Simulation summary

* V4CrFe [P4/mmm]: r2SCAN interband ε2 (0.5 eV) 66, interband ε2 (0.75 eV) 62, interband ε2 (1 eV) 50, interband ε2 (1.25 eV) 39, interband ε2 (1.5 eV) 30, interband ε2 (2 eV) 26
* AgSn₃Se₄ [I4/mmm]: r²SCAN+rVV10 interband ε2 (3 eV) 16, interband ε2 (5 eV) 6.6
* Pt₂Si [P6̄2m]: r2SCAN interband ε2 (0.5 eV) 17, interband ε2 (0.75 eV) 9.3, interband ε2 (1 eV) 4.5, interband ε2 (1.25 eV) 15, interband ε2 (1.5 eV) 26, interband ε2 (2 eV) 30
* BaPd₃Au₂ [P6/mmm]: r2SCAN interband ε2 (0.5 eV) 11, interband ε2 (0.75 eV) 16, interband ε2 (1 eV) 20, interband ε2 (1.25 eV) 23, interband ε2 (1.5 eV) 21, interband ε2 (2 eV) 20